IrY6Sb2 [P-62m] by r²SCAN+rVV10 => cell volume per atom 27.0 Å³/atom